Q: What does ωB97M-V/SMD//B3LYP-D4 with no outer waters give for [Zr(CH3O3S)(OH)3(H2O)2]⁰(aq) (distorted octahedral, singlet, ligand bound by 1 sulfuryl O; ligand, in any protonation state: methanesulfonate)?
A: The Wiberg bond order from Zr to the ligand's sulfuryl O is 0.41, the lowest Zr–OH Wiberg bond index is 0.88, the max Wiberg BO for Zr–hydroxo bonds is 0.92, the lowest Zr–OH2 Wiberg bond index is 0.27 and the maximum Zr–OH₂ Wiberg bond index is 0.30.